Calculated properties

F2O3WZn (No. 63), Al_{Zn}, at the allowed chemical potentials that minimize its formation energy | r2SCAN with HSE06 band edges (remark: further charges may be stable) | formation energy (E_F = E_g/2): -0.77 eV
tetracalcium trialuminate (Ca4Al6O13) (No. 217), La_{Ca}, at the allowed chemical potentials that minimize its formation energy | r2SCAN with HSE06 band edges (remark: further charges may be stable) | formation energy (E_F = E_g/2): -1.23 eV
Ga2TeS2 (Cc), N on S's site, site 4a at 0.03 0.41 0.11, in the growth that favours it most | r2SCAN+rVV10 with HSE06 band edges (remark: further charges may be stable) | formation energy (E_F = E_g/2): 1.71 eV
calcium metagermanate perovskite (No. 62), V_{Ge}, at the allowed chemical potentials that minimize its formation energy | r2SCAN with HSE06 band edges | formation energy (E_F = E_g/2): 5.68 eV
AuInS (No. 14), Sn_{In}, at the allowed chemical potentials that minimize its formation energy | r2SCAN with HSE06 band edges | formation energy (E_F = E_g/2): 0.03 eV
ZrO2 (P42/nmc), Si on Zr's site, in the growth that favours it most | r2SCAN with HSE06 band edges | formation energy (E_F = E_g/2): 1.69 eV
HfAs8O18 (C2/c), interstitial H, in the growth that favours it most | r2SCAN with HSE06 band edges | formation energy (E_F = E_g/2): 1.36 eV
BiInTeS2 (P21/m), Bi on In's site, in the growth that favours it most | r2SCAN+rVV10 with HSE06 band edges (remark: further charges may be stable) | formation energy (E_F = E_g/2): 0.44 eV